Simulation summary

| Compound | Symmetry | Case | Functional | Remark | Result |
|---|---|---|---|---|---|
| TiReSi (titanium rhenium silicide) | P-62m, No. 189 | - | PBE | - | volume 14.5 Å³/atom |
| ordered Si0.5Ge0.5 | P-6m2, No. 187 | (0001) in-plane biaxial strain of -0.8% | GW (G₀W₀@PBE) | - | calculated smallest direct gap 1.258 eV |
| K3TaO8 (potassium tantalum oxide) | I-42m, No. 121 | +1.5% equibiaxial strain in (001), other strain components zero | r2SCAN | - | mean distance to the nearest neighbour 1.847 Å; shortest distance from K to its first shell of neighbours 2.714 Å; longest distance from K to its first shell of neighbours 2.836 Å |
| litharge (plumbous oxide) | - | - | PBE+D3(BJ) | - | electron effective mass 0.32 m_e |
| W2SSe2Te | P3m1 | P3m1 order with 17% unlike pairs | HSEsol | doubtful: a label or description may not fit the structure that was computed | calculated band gap 0.41 eV |
| KCuNbN2 (potassium copper niobium nitride) | P-4m2, No. 115 | (100) in-plane biaxial strain of -0.8% | PBEsol | - | lattice constant c 6.174 Å; density 4.478 g/cm³; mean distance to the nearest neighbour 2.203 Å; shortest distance from K to its first shell of neighbours 2.822 Å; longest distance from K to its first shell of neighbours 3.093 Å; strain normal to the (100) plane 0.593 % |
| zirconium(IV) selenide | - | free-standing 2D crystal | PBEsol | without LO-TO splitting | highest zone-center phonon 257 cm-1 |
| CuAlO2 | P4mm | - | r2SCAN | - | density of states within about 0.2 eV of the Fermi level 0.242 states/eV per atom; mean Fermi velocity 1.588 10⁵ m/s |
| Pb4SeSTe2 | P4/mmm, No. 123 | - | GFN1-xTB (tight binding) | - | bulk modulus 99 GPa |
| lead metastannate | C2/m, No. 12 | - | PBE | - | mean distance from the Pb site to its 4 nearest neighbours 2.497 Å |
| TiNb2TaO8 | Pm | - | LDA | - | magnetic moment 0.00 μB/atom |
| Cd2HgS2Se | P3m1, No. 156 | - | HSE06 | - | calculated smallest direct gap 0.865 eV |
| Sn3SiC4 | Amm2 | Imm2 order | PBE | - | hole mass (harmonic mean over directions) 0.275 m_e; shear modulus (Hill average) 97.15 GPa; Young's modulus (Hill average) 236.6 GPa; highest zone-centre vibration of the computed cell 690.5 cm⁻¹; energy relative to the P-43m order 32.96 meV/atom |
| NbNiSi (niobium nickel silicide) | F-43m, No. 216 | pressurized to 1.5 GPa | LDA | - | lattice constant a 5.554 Å; density 6.966 g/cm³; mean distance to the nearest neighbour 2.405 Å; shortest distance from Nb to its first shell of neighbours 2.405 Å; longest distance from Nb to its first shell of neighbours 2.405 Å; change in volume -0.741 % |
| delta-TiH2 | Fm-3m | - | PBEsol | - | lowest optical phonon at the zone centre (negative if imaginary) 1168 cm⁻¹ |
| GeMoO5 | Pmn2_1, No. 31 | uniaxial strain ∥ [010]: +3%, transverse dimensions constant | PBEsol | - | mean distance to the nearest neighbour 1.842 Å; shortest distance from Ge to its first shell of neighbours 1.879 Å; longest distance from Ge to its first shell of neighbours 2.177 Å |